DFT results

Calculations on KTi3TaSi6As2 (space group Amm2) with DFT-r2SCAN yield a volume of 17.0 Å³/atom.

Calculations on CsAgHg2Si2Te6 (space group P-1) with r2SCAN+rVV10 yield a volume of 35.0 Å³/atom.

Calculations on CdBeSe2 (space group Pna21) with DFT-r2SCAN yield a volume of 22.2 Å³/atom.

Calculations on CaPd9Hg2 (space group Fmmm) with DFT-r2SCAN yield a volume of 16.4 Å³/atom.

Calculations on YCo3Ni2 (space group P6/mmm) with DFT-r2SCAN yield a volume of 13.6 Å³/atom.

Calculations on MnScN (space group P4/nmm) with DFT-r2SCAN yield a volume of 12.4 Å³/atom.

Calculations on BaCaLaZnO4F (space group Fmmm) with PBE0 yield a volume of 14.6 Å³/atom.

With DFT-r2SCAN, we obtain for LiSc7Ta4WC9F6 (space group Cm) a volume of 12.0 Å³/atom.